DFT results

C₆H₉N₃S₂ (P2₁, no. 4), (001) plane strained biaxially by +3%, remaining dimensions unchanged by HSE06+D3(BJ) (remark: doubtful: the cell isn't fully relaxed) => mean electron mass 1.79 m_e
K2CdTiO4 (I-4), +2.25% shear strain between [001] and [110] by DFT (r2SCAN) => mean electron mass 0.69 m_e